DFT results

At the DFT (r2SCAN) level, HfZrTiPd2Ni2As4 (Pm) shows a mean bond length at the Zr site for 10-fold coordination of 2.828 Å and a mean bond length at the Hf site for 10-fold coordination of 2.815 Å.